Calculated properties

r2SCAN predicts that selenium substituting for phosphorus (Se_P) in La8As3P3N (space group No. 166) (1-in-6 replacement) has a lattice constant a of 8.528 Å, a length of lattice vector c of 20.98 Å, a mean distance between the dopant and its 6 nearest neighbours of 3.061 Å and a relative change in volume per atom of 0.238 %.

optB86b-vdW gives nickel substituting for chromium (Ni_Cr) (site 2 of 3) in Cr2Se3 (chromium(III) selenide) (space group No. 163) (1-in-16 replacement) (remark: doubtful) a DOS near E_F (about ±0.4 eV) of 0.437 states/eV per atom, a total magnetization of the cell of 42.14 μB and a maximum site-projected spin moment of 3.018 μB.

HISS gives the (1 1 0) facet of Zr3PdZn2 (space group No. 123) (9.4 Å thick film) an E_vac − E_F of 4.19 eV.

SCAN+rVV10 predicts that Ga substituting for Hg (next to 4 Se) in Hg3Zn5SSe7 (space group Pm) (1 in 6) has a theoretical largest energy gap near the Fermi level of 0.579 eV and a theoretical electronic gap between occupied and empty levels of 0.000 eV.

HSE06 predicts that Cl substituting for O in AgCd2GaO4 (space group I-42m) (1 in 16) has a DOS near E_F (about ±0.4 eV) of 0.045 states/eV per atom.

PBEsol predicts that a neutral rubidium vacancy (V_Rb) in Rb2SeCl6 (space group No. 225) (supercell of 36 atoms) has a total magnetization of the cell of 0.999 μB and a maximum site-projected spin moment of 0.034 μB.

HSE12s predicts that a slab cut parallel to the (100) plane of Ta2WB2 (around 12 Å in thickness, indices relative to the ordered structure's axes) has a DOS near E_F (about ±0.2 eV) of 0.340 states/eV per atom.

r2SCAN gives TaNbNi (space group No. 69) a DOS near E_F (about ±0.4 eV) of 0.913 states/eV per atom.

LDA gives a two-dimensional structure of In2PbF4 an electron affinity χ of 2.65 eV.

MS0 predicts that W3Se5Te (space group No. 8) (remark: doubtful: it includes the strain energy of another functional's geometry) has an E_form of -0.41 eV/atom.

PBEsol gives the (10-10) facet of Nb2V3Fe (space group No. 194) (4.3 Å thick film) a DOS near E_F (about ±0.2 eV) of 1.333 states/eV per atom.

N12 predicts that the (11-20) surface of Cs3K2AuAs2 (space group R-3m) (14.9 Å film) has an electron affinity χ of 1.71 eV.

HSE12 predicts that the (11-20) facet of HgSnBi2 (space group No. 166) (8.8 Å thick film) has an E_vac − E_F of 4.31 eV.

PBEsol predicts that LaPd5Al2 (space group No. 139) has a DOS near E_F (about ±0.4 eV) of 0.290 states/eV per atom.

HSE03 predicts that a slab cut parallel to the (010) plane of Ta2NbP (≈14-Å-thick layer with the outermost Nb substituted by Mo, indices in the ordered crystal's lattice basis) has an E_vac − E_F of 4.69 eV.

r2SCAN gives the (1 0 0) facet of RbK2PtO4 (space group No. 119) (6.3 Å thick film) a surface energy of 0.51 J m-2.